DFT results

TiRuPtCu [Pmmm, orthorhombic] by MACE-MPA-0 (machine-learned potential) => lowest q = 0 optical phonon frequency ν_opt (minus sign if imaginary) 127.4 cm^-1
SrCu2SiS4 [I-42m], +1.2% biaxial strain in the (001) plane by DFT-HSE06 => lowest q = 0 optical phonon frequency ν_opt (minus sign if imaginary) 50.59 cm^-1
wurtzite AlAs by DFT-r2SCAN => lowest q = 0 optical phonon frequency ν_opt (minus sign if imaginary) 76.62 cm^-1, orientation-averaged phonon thermal conductivity at 300 K 90.43 W/mK, basal-plane (⊥ c) lattice thermal conductivity at T = 300 K 91.09 W/mK, κL along the c axis at 300 K 89.10 W/mK, directionally averaged lattice thermal conductivity at 300 K without isotope scattering 90.43 W/mK; vs experiment: AlAs (F-43m): thermal conductivity 0.9 W/(cm K) (300 K, lattice part), thermal conductivity 0.8 W/(cm K), or 80 W/(m K) (300 K); AlAs (zincblende, F-43m): thermal conductivity 0.8 W/(cm K)
MgCu4Al [F-43m, cubic] by PET-OMat-S (machine-learned potential) => lowest q = 0 optical phonon frequency ν_opt (minus sign if imaginary) 71.62 cm^-1
CaInBr3 [Cmcm, orthorhombic] by DFT-PBEsol => lowest q = 0 optical phonon frequency ν_opt (minus sign if imaginary) 24.43 cm^-1, average high-frequency dielectric constant 4.435, orientationally averaged refractive index in the long-wavelength limit 2.106
RhAs [P6_3/mmc, hexagonal] by DFT-r2SCAN => lowest q = 0 optical phonon frequency ν_opt (minus sign if imaginary) 67.35 cm^-1
Ca2Si3O8 [C2/m, monoclinic] by DFT-PBEsol => lowest q = 0 optical phonon frequency ν_opt (minus sign if imaginary) 151.1 cm^-1, average high-frequency dielectric constant 3.306, orientationally averaged refractive index in the long-wavelength limit 1.818
Mg2SiO4 [I-42d, tetragonal] by r²SCAN+D3(BJ)-ATM => lowest q = 0 optical phonon frequency ν_opt (minus sign if imaginary) 121.9 cm^-1, average high-frequency dielectric constant 2.671, orientationally averaged refractive index in the long-wavelength limit 1.634, refractive index difference ne − no -0.013; vs experiment: Mg2SiO4 (forsterite, Pnma): size of the birefringence 0.035 (at 589 nm, gamma minus alpha); Mg2SiO4 (olivine): refractive index 1.651 (at 589 nm, mean index)
B2Al2PSb2As [C2, monoclinic] by DFT-r2SCAN => lowest q = 0 optical phonon frequency ν_opt (minus sign if imaginary) 104.3 cm^-1
Cu2HgBr2I2 [P1] by PET-OMat-S (machine-learned potential) => lowest q = 0 optical phonon frequency ν_opt (minus sign if imaginary) 32.66 cm^-1
Cd3Zn2Se2Te3 [Imm2, orthorhombic], -2% biaxial strain parallel to (010) by DFT-PBEsol => lowest q = 0 optical phonon frequency ν_opt (minus sign if imaginary) 24.02 cm^-1
Zn3SnS2Se2 [Cmmm, orthorhombic] by DFT-PBEsol => lowest q = 0 optical phonon frequency ν_opt (minus sign if imaginary) -83.13 cm^-1
ScZn2 [P-3m1] by PET-OMAD-S (machine-learned potential) => lowest q = 0 optical phonon frequency ν_opt (minus sign if imaginary) 93.85 cm^-1
W2STe3 [P-3m1, trigonal] by r²SCAN+rVV10 => lowest q = 0 optical phonon frequency ν_opt (minus sign if imaginary) 14.22 cm^-1
MgCdO2 [Pmmn, orthorhombic] by DFT-PBEsol => lowest q = 0 optical phonon frequency ν_opt (minus sign if imaginary) 92.20 cm^-1, average high-frequency dielectric constant 4.813, orientationally averaged refractive index in the long-wavelength limit 2.194
B-Ta2O5, under 3 GPa by DFT-PBEsol => lowest q = 0 optical phonon frequency ν_opt (minus sign if imaginary) 83.00 cm^-1, average high-frequency dielectric constant 5.710, orientationally averaged refractive index in the long-wavelength limit 2.390; vs experiment: Ta2O5 (phase not stated) at ambient pressure: electronic permittivity 4.84 (from refractive index squared), refractive index 2.24 (single crystal, at 514.5 nm)
Hf3TiRh4As4 [P-43m, cubic] by DFT-PBEsol => lowest q = 0 optical phonon frequency ν_opt (minus sign if imaginary) 113.0 cm^-1
orthorhombic LaTaO4, (100) in-plane biaxial strain of +3%, no out-of-plane cell relaxation by DFT-HSE06 => lowest q = 0 optical phonon frequency ν_opt (minus sign if imaginary) 58.88 cm^-1
LiAgB2Te4 [I-4, tetragonal] by DFT-r2SCAN => lowest q = 0 optical phonon frequency ν_opt (minus sign if imaginary) 46.33 cm^-1
LaCeIr2Ga6 [Amm2, orthorhombic], -1% biaxial strain parallel to (001) by DFT-PBEsol => lowest q = 0 optical phonon frequency ν_opt (minus sign if imaginary) 45.83 cm^-1
Cs2NaCdF6 [Fm-3m, cubic], +1.2% biaxial strain parallel to (001) by DFT-HSE06 => lowest q = 0 optical phonon frequency ν_opt (minus sign if imaginary) 66.54 cm^-1
K2SnBr4 [C2/m] by DFT-HSE06 => lowest q = 0 optical phonon frequency ν_opt (minus sign if imaginary) 25.46 cm^-1
MgZnPb2Br8 [C2/m, monoclinic], -3% [010] uniaxial strain by HSE06+D3(BJ) => lowest q = 0 optical phonon frequency ν_opt (minus sign if imaginary) 28.60 cm^-1
Ca3Zn [Pm-3m] by DFT-HSE06 => lowest q = 0 optical phonon frequency ν_opt (minus sign if imaginary) 56.26 cm^-1
Sr2AlNbO6 [Fm-3m], +3% uniaxial strain along [111] by DFT-r2SCAN => lowest q = 0 optical phonon frequency ν_opt (minus sign if imaginary) 31.44 cm^-1, average high-frequency dielectric constant 4.242, orientationally averaged refractive index in the long-wavelength limit 2.060, refractive index difference ne − no 0.020
FrCsAt2 [P4/mmm, tetragonal] by optB86b-vdW => lowest q = 0 optical phonon frequency ν_opt (minus sign if imaginary) 30.39 cm^-1
KAuC2 [P42/mmc], +2.4% biaxial strain in the (001) plane, other dimensions held by DFT-r2SCAN => lowest q = 0 optical phonon frequency ν_opt (minus sign if imaginary) 24.26 cm^-1, average high-frequency dielectric constant 3.703, orientationally averaged refractive index in the long-wavelength limit 1.924, refractive index difference ne − no -0.303
Ta5Mo2 [R-3m, rhombohedral] by DFT-r2SCAN => lowest q = 0 optical phonon frequency ν_opt (minus sign if imaginary) 110.8 cm^-1
AuCuAl2Se4 [I-4, tetragonal] by DFT-PBEsol => lowest q = 0 optical phonon frequency ν_opt (minus sign if imaginary) 20.27 cm^-1
MgCdHgTe3 [P3m1, trigonal] by PET-OMat-S (machine-learned potential) => lowest q = 0 optical phonon frequency ν_opt (minus sign if imaginary) 23.08 cm^-1, orientation-averaged phonon thermal conductivity at 300 K 1.984 W/mK, basal-plane (⊥ c) lattice thermal conductivity at T = 300 K 2.290 W/mK, κL along the c axis at 300 K 1.372 W/mK, directionally averaged lattice thermal conductivity at 300 K without isotope scattering 2.004 W/mK
PdTe2 [Pnnm] by DFT-r2SCAN => lowest q = 0 optical phonon frequency ν_opt (minus sign if imaginary) 42.61 cm^-1
MgTiCu2Ga2 [P-3m1] by PET-OMAD-S (machine-learned potential) => lowest q = 0 optical phonon frequency ν_opt (minus sign if imaginary) 89.80 cm^-1